{"formula": "borophosphosilicate glass (Si₂₈B₆P₄O₇₅, B:P:Si = 3:2:14)", "case": "reaction P-O + CH3OH → P-OCH3 + H-O of one molecule with one P-O bond, at one 1.59 Å bond picked as typical, with the attacked P bonded to 4 O, and the leaving O to 1 P and 1 Si at an angle of 129° to the bond", "xc": "PBE0-D3(BJ) on r2SCAN+rVV10 geometries", "remark": "the glass is a bond-switching model; the highest of 3 saddles; the H passes by way of another atom; a higher saddle may lie on the way", "calculated gap of the cell at Γ (at the transition state) [eV]": 7.43}